First-principles data

monoclinic Cs₅F₄Cl (#12) was studied in DFT (LDA), where its computed smallest direct gap equals 4.650 eV.

tetragonal CrPt₆Au (#123) was studied in DFT-PBEsol, where its density of states within about 0.4 eV of the Fermi level equals 1.095 states/eV per atom, its spin polarisation near the Fermi level equals 31.37 % and its largest spin moment on one atom equals 2.172 μB.

Within DFT (LDA), a Ni-for-Fe substitution in tetragonal Fe₂TlS₂ (#139) (sublattice concentration 1/10) (remark: doubtful: it includes the strain energy of another functional's geometry) is found to have a substitution energy of 0.77 eV.

tetragonal HfNb₂Si₂ (#127) was studied in hybrid DFT (HSE06), where its density of states within about 0.2 eV of the Fermi level equals 0.168 states/eV per atom.